Simulation summary

Calculations on the reaction C-H* + RuO4 → C-(RuO4·H)* at a full inhibitor layer of HCOOH (bound by HCOOH + OH* → CHO2* + H2O; 1.4 per nm²), less one molecule per cell, on methylated a-SiO$_2$ slab modeling SiOCH, bearing 2.8 Si-CH$_3$ groups and 1.4 OH groups per nm² (1.45 nm² surface unit cell) with r2SCAN+rVV10 (remark: not checked against measurements; one patch of a glass that a learned potential made; the slab may have a lower form) yield an apparent activation energy relative to the separated reactants of 0.78 eV, an E$_{TS}$ − E$_{IS}$, with the adsorbed state as initial state (IS) of 1.36 eV, a change in transition-state energy on inhibition, inhibited minus uninhibited, most favourable site on each surface of 0.00 eV and a ΔE$_r$ for forming the adsorbed products from the non-interacting reactants of -0.90 eV.